Computed values

Crystal & Symmetry & Case & Functional & Remark & Result \\
\hline
amorphous-Al2O3/β-Ga2O3(-201) stack & - & O atom (bonded to 3 Al at 1.77 to 1.83 Å; 3.6 Å from the defect's centre; 1.0 Å into the amorphous Al2O3 from the interface) at interstitial H (charge -1; 1.1 Å into the amorphous Al2O3 from the interface) in a stack & r2SCAN ΔSCF on HSE06 geometries & atoms' shifts narrowly missed their lab check; one small model of the interface; the glass has partly ordered; includes this model's interface dipole & core-level O 1s binding-energy shift (relative to the mean line inside the β-Ga2O3 without the defect) -0.56 eV \\
clean m-HfO2(001) & - & O atom (bonded to O and 2 Hf of the surface) of adsorbed atomic O, coverage 0.95 per nm² & r2SCAN ΔSCF on r2SCAN+rVV10 geometries & not checked against measurements; the surface is metastable, as it has a lower form; less sure, as electrons probably drifted into a level that the hole pulls down & core-level O 1s binding-energy shift (relative to O bonded to 2 H in gaseous H2O) -2.07 eV; final-state (screening) part of the O 1s shift (relative to O bonded to 2 H in gaseous H2O) -3.97 eV \\
In-Ga-O in the amorphous phase (In:Ga at. ratio 1:2) & - & O atom (bonded to 2 In and 2 Ga; 3.91 Å from the defect) at interstitial H (charge -1; as a hydroxyl; nearest metals Ga at 2.4 Å, Ga at 2.5 Å, Ga at 2.7 Å, Ga at 2.8 Å and In at 3.2 Å) & LAK on r2SCAN geometries & such values missed their lab check; a learned potential made the glass; it may ionize in a larger cell; metals trap two of the electrons, and in HSE06 such forms are almost never as stable as charge +1 & quadrupole coupling C_Q of ¹⁷O 2.44 MHz \\
solid Cu4(C3F5O2)4 (C3F5O2 has SMILES O=C([O-])C(F)(F)C(F)(F)F) & - & molecular crystal, space group P-1, 2 formula units per primitive cell, an ordered model of a disordered crystal & rev-vdW-DF2 & this method missed its lab check on differences between like compounds; melting and decomposition are ignored; this method overstates metal-organics' vapor pressures, on average over tenfold; the crystal's bond lengths may be wrong, to judge by measurements; a very soft mode may overstate the entropy and pressure; this functional's sublimation energies depend on the pseudopotentials & log10 of the vapor pressure in Pa (100 °C) 0.1 \\
Pca2_1 ZrO2 (011) slab in vacuum (8 cation layers) & - & polar axis c, at -1.5% biaxial strain, bare & HSE06 on r2SCAN+rVV10 geometries & not checked against measurements; it may have no barrier to the lower form; only metastable; the k-mesh can miss a band edge & electron affinity (from the bulk band edge, polarization's positive face) 0.72 eV; electron affinity (from the bulk band edge, polarization's negative face) 2.67 eV \\
In-Ga-O in the amorphous phase (In:Ga at. ratio 1:1) & - & O atom (bonded to 2 In and 2 Ga; to 2 In and 1 Ga without the defect; 3.97 Å from the defect) at an O vacancy holding one H (charge -1; as H on metal; the missing O was bonded to 1 In and 2 Ga; nearest metals Ga at 1.7 Å, In at 2.0 Å, Ga at 3.0 Å, Ga at 3.5 Å and Ga at 3.5 Å) & LAK on r2SCAN geometries & such values missed their lab check; a learned potential made the glass; it may ionize in a larger cell; metals trap two of the electrons, and in HSE06 such forms are almost never as stable as charge +1; includes a lasting rearrangement of the glass & quadrupole coupling C_Q of ¹⁷O 2.03 MHz \\
the aqueous cleavage of the Si-C bond of Si(OH)F2-CH2SiH3 (a cluster model of SiC or SiCO) by two HF & - & 3 further explicit waters, etchant at 1 mol/L, its parts already together, a second alternative to the lowest path found, associative path & PBE0-D3(BJ)/SMD//B3LYP-D4 & this method missed its lab check & Gibbs energy barrier at 25 °C (largest rise from the reactants or any minimum reached first) 147.5 kJ/mol \\
reaction Ru(Me-amd)2(CO)2* → Ru(CH3NC(CH3)NCH2)(Me-amd)(CO)2* + H* on Ru(10-15) precovered with 5.9 Al per nm² & - & 1.69 nm² cell, Me-amd: N,N'-dimethylacetamidinate & optB88-vdW//rev-vdW-DF2 & the same calculation in rev-vdW-DF2 missed its lab check on clean surfaces' barriers & activation barrier from the adsorbed reactant 0.83 eV; energy of the transition state relative to the gas-phase reactant -3.43 eV \\
amorphous In-Ga oxide (In:Ga = 2:1) & - & O atom (bonded to 3 In and 1 Ga; 3.94 Å from the defect) at an O vacancy holding one H (charge -1; as H on metal; the missing O was bonded to 2 In and 1 Ga; nearest metals Ga at 1.6 Å, In at 1.9 Å, In at 2.4 Å, In at 3.1 Å and Ga at 3.1 Å) & r2SCAN & such values missed their lab check; a learned potential made the glass; metals trap two of the electrons, and in HSE06 such forms are almost never as stable as charge +1; the sign means little, as η is near 1 & quadrupole coupling C_Q of ¹⁷O -1.73 MHz; field-gradient asymmetry η 0.92 \\
amorphous In-Ga-Zn oxide (In:Ga:Zn = 4:2:3) & - & hydroxyl's O at interstitial H (charge +1) & r2SCAN with half a core hole & such values missed their lab check; a learned potential made the glass; some sites aren't minima in HSE06; some sites include a lasting rearrangement of the glass & shift of the onset of the O K-edge absorption (relative to the same atom without the defect, mean over the 6 sites where it's bonded to 2 In and 1 Zn) 1.88 eV; shift of the onset of the O K-edge absorption (relative to the same atom without the defect, mean over the 4 sites where it's bonded to 3 In) 2.26 eV; shift of the centroid of the O K-edge absorption (relative to the same atom without the defect, mean over 24 sites) 1.38 eV; shift of the centroid of the O K-edge absorption (relative to the same atom without the defect, lowest of 24 sites) 0.97 eV; shift of the centroid of the O K-edge absorption (relative to the same atom without the defect, highest of 24 sites) 1.90 eV \\
bare, unpassivated (10-10) AlN & - & C atom (in C12H10Co2O6; bonded to O and Co; one of 3 alike) of reacted dicobalt hexacarbonyl tert-butylacetylene (rearranged), coverage 0.59 per nm² & r2SCAN+rVV10 & other products may be lower & bond length C-O 1.14 Å; bond length C-Co 1.78 Å; height above the adsorbate-free surface's top heavy atom 2.4 Å \\
bixbyite In2O3 & - & K_In center, on the 8a site with 6 O neighbours at a mean 2.18 Å & r2SCAN & the spin is unsure; this charge state isn't settled & local moment on the K atom (charge +1, in its PAW sphere) 0.00 μB \\
ZrO2:(Si,Ce) in the polar Pca2₁ phase, on 3.12% and 3.12% of cation sites respectively & - & stress-free, one quasi-random Zr30SiCeO64 cell, lowest unconstrained path found for polarization reversal in 32 formula units & PBEsol & not checked against measurements; the path passes a structure below both polar states; its saddle is one of uniform reversal & switching barrier 5.2 meV per formula unit \\
cubic Al3GaP4 & P-43m & Rh_Ga center, an ordered alloy & G0W0 from r2SCAN + r2SCAN relaxation energies & less sure for a partly filled d or f shell; a charge may not be stable; not converged with the cell's size; not checked against measurements & transition level above valence band (+2/+1) 0.29 eV \\
As vacancy with added H near the Al2O3/As-terminated In0.5Ga0.5As(001) interface & - & 1.1 Å into the In0.5Ga0.5As from interface 1, the upper As-terminated (001) face of In0.5Ga0.5As against Al2O3 & TASK & one site in one model; a metastable level in HSE06; the same calculation in HSE06 missed its lab check & transition level above valence band of In0.5Ga0.5As (+2/+1) 0.59 eV \\
hexagonal La2O3 & - & O_i-Ge_La pair, charge +2, spin 1/2, about C1 symmetry & PBEsol on HSE06 geometries & - & net spin on all the Ge atoms 0.00 electrons; net spin on all the La atoms 0.01 electrons; net spin on all the O atoms 0.99 electrons \\